r²SCAN+D3(BJ) gives Ca₂Cu₄Si₃P (P4mm) a density of states within about 0.4 eV of the Fermi energy of 0.241 states/eV per atom.
r²SCAN+rVV10 predicts that TiSn₄S₅Se₅ (Cm) has a calculated minimum direct band gap of 0.751 eV.